Task: estimate the DFT (r2SCAN) result for tetragonal TiSnO4 (I41md).
Answer: net spin moment 0.00 μB/atom